Computed values

CsNaTiO3 (Cmcm, No. 63), Ga(Ti) defect, 1 of 8 replaced by mTASK → net spin moment of the cell 1 μB, largest spin moment on one atom 0.772 μB
YPt2Ni3 (P6/mmm), Dy substituting for Y, 1 in 6 by GGA-PBEsol (remark: doubtful) → net spin moment of the cell 8.154 μB
monoclinic double perovskite Sr2InNbO6, Zr(Nb) defect, 1 of 4 replaced by SOGGA (remark: doubtful: the moment doesn't fit the electron count, so bands are partly filled on this k-mesh) → net spin moment of the cell 0.867 μB, largest spin moment on one atom 0.073 μB
CsKAgSb (P21/m, No. 11), V(Sb)^0 defect, 32 atoms/cell by r²SCAN+rVV10 (remark: doubtful) → net spin moment of the cell 0.500 μB, largest spin moment on one atom 0.029 μB
Ac2ZnMnO6 (C2/m, No. 12), Mn(Ac)^0 defect, 30 atoms/cell by r²SCAN → net spin moment of the cell 13 μB, largest spin moment on one atom 3.476 μB
BaZnSe2 (P42/m), In substituting for Zn, 1 in 8 by GGA-PBEsol (remark: doubtful: the moment doesn't fit the electron count, so bands are partly filled on this k-mesh) → net spin moment of the cell 0.750 μB, largest spin moment on one atom 0.133 μB
ordered Ga0.75Al0.25N (P3m1, No. 156), C(N) defect (site 8 of 8), 4.17% C doping by GGA-PBEsol (remark: doubtful: the moment doesn't fit the electron count, so bands are partly filled on this k-mesh) → net spin moment of the cell 0.798 μB, largest spin moment on one atom 0.209 μB
Bi12SnO20 (I23, No. 197), P(O) defect (3-fold site), 1 of 20 replaced by r²SCAN → net spin moment of the cell 1 μB
LaFe2Si (R3m, No. 160), Si(Fe)^0 defect (site 1 of 2), 32 atoms/cell by MGGAC (remark: doubtful) → net spin moment of the cell 29.95 μB
NaLa2NbO6 (R3, No. 146), Na(La)^0 defect (site 1 of 2), 30 atoms/cell by r²SCAN → net spin moment of the cell 2 μB, largest spin moment on one atom 0.673 μB
wolframite-type ScTaO4, Hf(Sc) defect, 1 of 4 replaced by MS1 → net spin moment of the cell 0.997 μB, largest spin moment on one atom 0.200 μB
gupeiite (Fe3Si), In(Si) defect, 1 of 8 replaced by r²SCAN (remark: doubtful) → net spin moment of the cell 54.09 μB